Computed values

compound	space group	system	functional	result
Cd4HgTe5	Imm2	(100) surface, 9.4 Å film	PBE	surface energy per unit area 0.18 J/m2
LaSbO$_4$	Pbcn, no. 60	(010) surface plane, 12.9 Å film	r2SCAN+D3(BJ)	computed energy gap 3.50 eV